Compound	Symmetry	System	lab value	Theory	Remark	Mean electron effective mass [m_e]
ordered Cd₀.₅Zn₀.₅Te	P3m1	(0001) plane strained biaxially by +1%	-	DFT-PBE	-	0.07
ordered Ga₀.₅Al₀.₅P	P3m1	uniaxial strain ∥ [112̄0]: -0.75%	-	DFT-PBE	-	0.36
AgCdVO₄	Pnma	-3.6% strain along the [001] axis, no transverse cell relaxation	-	DFT-PBE	-	0.94
BaSrH4	P4/mmm	-	-	DFT-PBE	-	0.52
SiO₂ (silica)	Pna2₁	uniaxial strain ∥ [001]: +1.5%	SiO2 (amorphous): electron mass = 0.5 m_e (film, tunnelling effective mass, thermally grown thin oxide, Fowler-Nordheim tunnelling)	DFT-PBE	-	0.55
NaZnF3	Pnma	-1.5% biaxial strain in the (001) plane	-	DFT-PBEsol	-	0.48
V₂MoO₈	-	sheet, uniaxially strained by +1% along a shortest lattice vector	-	DFT-r2SCAN	-	0.96
Pb₃ZrTi₂O₉	Pm	uniaxial strain ∥ [010]: -1%	-	DFT-r2SCAN	doubtful	1.22
PbHgTe₂	R3m	-	-	DFT (LDA)	-	0.26
ordered AlAs₀.₂Sb₀.₈	Imm2	-	-	DFT-PBE	-	0.11
InSc₃O₆	R3	-	-	DFT-PBE	-	0.59
zincblende zinc sulfide	-	-	electron mass = 0.3 m_e (zincblende, 298 K)	DFT (LDA)	-	0.17
LiAgTa₂O₆	R32	+3% (0001) biaxial strain, out-of-plane dimension fixed	-	DFT-PBEsol	-	0.51
cubic lead zirconate	-	-	-	DFT-PBE	-	0.28
LaScO₃ (lanthanum scandate)	C2/m	under 6 GPa	-	DFT (LDA)	doubtful	1.32
ordered Mg₀.₂Zn₀.₈O	R3m	(101̄0) plane strained biaxially by -1%	-	DFT-PBEsol	-	0.17
ordered Ge₀.₅Si₂.₅N₄	R3̄m	-	-	DFT-r2SCAN	-	0.33
matlockite-type SrFBr	P4/nmm	+3.6% [001]/[110] shear strain	-	DFT-PBEsol	-	0.50
ordered Sc₀.₅In₀.₂₅Al₀.₂₅N	P2/m	-	-	DFT (LDA)	-	0.48
wolframite-type scandium niobate	-	(001) plane strained biaxially by +1%	-	rSCAN	-	1.69
marcasite-type iron diphosphide	-	-	-	DFT-PBE	-	1.31
Y₂O₃ (yttrium oxide)	R3̄c	-	-	GLLB-SC	-	0.50
wurtzite aluminum nitride	P6₃mc	-	-	PBE+D2	-	0.30
RbBF4	P4/mbm	-	-	DFT (LDA)	doubtful: it relaxed to a cell whose proportions differ from the given one's by over 8%	0.52